Calculated properties

Crystal; Space group; Case; Method; Remark; Result
tetragonal PbSn4SeTe4; I4/mmm, tetragonal; -; DFT-PBEsol; -; "shear modulus (Hill average) 27.75 GPa; Young's modulus (Hill average) 69.83 GPa; elastic constant C11 83.64 GPa; elastic constant C12 56.00 GPa; elastic constant C13 5.36 GPa"
ZnCdGeSiO6; R3; -; MACE-MPA-0 (machine-learned potential); -; volume 10.7 Å³/atom
cubic Sr2InPO6; Fm-3m, cubic; (110) facet, 10.9 Å thick layer; HSE06@PBE; -; calculated smallest direct gap 1.823 eV
monoclinic NiBi2; C2/m, monoclinic; (001) facet, 21.8 Å thick layer; DFT (LDA); doubtful: it includes the strain energy of another functional's geometry; surface energy 0.52 J/m2
baddeleyite-type TaNO; -; (001) facet, 10.1 Å thick layer; vdW-DF-cx; -; ionization energy 6.84 eV
orthorhombic platinum monogermanide; -; (100) facet, 5.7 Å thick layer; DFT-PBE; -; work function 4.93 eV
CoCu; P-6m2; -; DFT-PBEsol; without LO-TO splitting; highest zone-center phonon frequency 286 cm-1
W4S7Te; Cm; sheet, 1 layer; PBE+D3(BJ); -; "mean distance to the nearest neighbour 2.436 Å; height between the outermost atoms 3.552 Å; lattice constant a 6.385 Å"